Computed values

gas-phase dissociative electron attachment e⁻ + InMe2(NEtMe) → InMe2⁻ + NEtMe; PBE0-D3(BJ)//ωB97X-D3(BJ) (remark: not checked against measurements); thermodynamic threshold energy at 0 K: 1.35 eV
gas-phase dissociative electron attachment e⁻ + ZnMe(CF3) → Zn(CF3)⁻ + CH3; r²SCAN-D4//ωB97X-D3(BJ) (remark: not checked against measurements); thermodynamic threshold energy at 0 K: 1.31 eV
gas-phase dissociative ionization e⁻ + Ir(hfac)(C2H4) → Ir(C2H4)⁺ + hfac + 2 e⁻, hfac: hexafluoroacetylacetonato; B2GP-PLYP-D3(BJ)//ωB97X-D3(BJ) (remark: not checked against measurements); thermodynamic threshold energy at 0 K: 11.77 eV
gas-phase dissociative electron attachment e⁻ + ZrF2(NMe2) → ZrF(NMe2) + F⁻; r²SCAN-D4//ωB97X-D3(BJ) (remark: not checked against measurements; a ground state's spin is unsure); thermodynamic threshold energy at 0 K: 3.70 eV
gas-phase electron–SiHClBr2 collision process yielding the SiHClBr⁺ fragment ion, a neutral Br atom and 2 free electrons; r²SCAN-D4//ωB97X-D3(BJ) (remark: not checked against measurements); thermodynamic threshold energy at 0 K: 11.67 eV
capture of a free electron by vapor-phase Si(SiH3)Cl2 with dissociation to SiCl2⁻ + SiH3; PBE0-D3(BJ)//ωB97X-D3(BJ) (remark: not checked against measurements); thermodynamic threshold energy at 0 K: 0.40 eV
gas-phase dissociative ionization e⁻ + GaMeCl → GaMe + Cl⁺ + 2 e⁻; PBE0-D3(BJ)//ωB97X-D3(BJ) (remark: not checked against measurements); thermodynamic threshold energy at 0 K: 15.99 eV
gas-phase electron–ZrF2Cl collision process yielding the ZrFCl⁺ fragment ion, a neutral F atom and 2 free electrons; PBE0-D3(BJ)//ωB97X-D3(BJ) (remark: not checked against measurements); thermodynamic threshold energy at 0 K: 13.96 eV